Simulation summary

## P21/c Hf0.5Zr0.5O2 co-doped with 6.25% La and 6.25% Sc on the cation sublattice, charge-compensated by vacancies on 3.12% of O sites, fully relaxed, single Hf14Zr14La2Sc2O62 SQS
r2SCAN+rVV10 results
remark: not checked against measurements
arithmetic mean of the Voigt and Reuss bulk moduli: 139 GPa
shear modulus (Voigt–Reuss–Hill average): 80 GPa

## gas-phase reaction GeH(NMe2)3 → Ge(NMe2)3 + H
ωB97M(2)//PBE0-D3(BJ) results
bond dissociation enthalpy, ΔH_298: 338.5 kJ/mol

## dissociation step *Mo(C2H4)I3 → *MoI3 + *C2H4 on the (110) facet of Mo
harmonic transition-state theory on RPBE//rev-vdW-DF2 results
remark: the barrier may be far too high, as the path may not begin at the reactant's lowest pose; only an estimate, as no saddle converged
lg(k_fwd/s⁻¹) at 200 °C: 7.8
lg(k_fwd/s⁻¹) at 300 °C: 8.8
lg(k_fwd/s⁻¹) at 400 °C: 9.5

## rutile (TiO2), Cu-on-Ti substitution (CuTi), charge -1, spin 1, about D2h symmetry, nucleus: Ti with 6 O at 1.90 to 1.99 Å, 2.92 Å from the atom with the most spin, mean of 2 alike
DD-PBE0 on HSE06 geometries results
remark: hardly checked against measurements for such a metal
isotropic hyperfine parameter a for ⁴⁷Ti: 0.82 MHz
⁴⁷Ti anisotropic hyperfine coupling b (A∥ = a + 2b): 0.18 MHz